Computed values

Compound & Symmetry & System & Theory & Remark & Surface energy [J/m2] \\
\hline
LiAgSO$_4$ & #82 & (100) surface, 10.1 Å thick & MS0 & doubtful: it includes the strain energy of another functional's geometry & 0.32 \\